Calculations on the reaction [C5H9O2]* + HfCl4 → Cl* + [C5H9O2]HfCl3* at a full inhibitor layer of pivalic acid (bound by tBuCOOH → C5H9O2* + ½ H2; 3.8 per nm²) on clean Ru(0001) surface (lateral cell area 1.57 nm², under 10 Pa of gas) with transition-state theory on r2SCAN+rVV10 (remark: not checked against measurements; a product has no bond to the surface, and might desorb; from a constrained structure, not a true saddle; the top may be a constrained point on the way into the layer; with estimated vibrations) yield a log10 of the net rate per site in s⁻¹, ignoring competing reactions (150 °C) of -6.6, a log10 of the net rate per site in s⁻¹, ignoring competing reactions (250 °C) of -5.4 and a log10 of the net rate per site in s⁻¹, ignoring competing reactions (350 °C) of -4.5.